Simulation summary

Compound; Symmetry; Functional; Result
MnUF7; Imma; r2SCAN+U; "density 4.06 g/cm³; energy above competing phases 9 meV/atom"
BaNiC2; Amm2; r2SCAN+rVV10; "density 5.88 g/cm³; energy above competing phases 12 meV/atom; cohesive energy 5.76 eV/atom"
Ta3Si5P; C2; DFT-r2SCAN; volume 14.3 Å³ per atom
HoHg2; P6/mmm, hexagonal; DFT-PBE; "density 13.01 g/cm³; energy above competing phases 6 meV/atom; states at Fermi level 0.57 per eV per atom"
LaCo2Ge2; I4/mmm, tetragonal; DFT-r2SCAN; volume 17.4 Å³ per atom
LiLuW2O8; C2; r2SCANh; "calculated least direct gap 5.03 eV; calculated band gap with spin-orbit coupling 5.00 eV; density 7.96 g/cm³; energy above competing phases 34 meV/atom"
NiMn2O4Br; P4/nmm, tetragonal; DFT-PBE; "largest atomic moment 3.06 μB; magnetisation 0.63 T; size of the spin polarisation at Fermi level 100 %; lead of parallel spins over the best other order 54.7 meV per magnetic atom"
Na4Fe3SbO8; P43212; r2SCAN+U; formation energy -1.77 eV per atom
PmHO; R-3m, rhombohedral; DFT-r2SCAN; volume 14.2 Å³ per atom
Rb3TbI6; C2; r2SCAN+rVV10; volume 51.5 Å³ per atom
LiMg(SO4)F; P-1; DFT-HSE06; volume 11.1 Å³ per atom
Sr2FeO4; I4/mmm, tetragonal; r2SCAN+rVV10; volume 12.9 Å³ per atom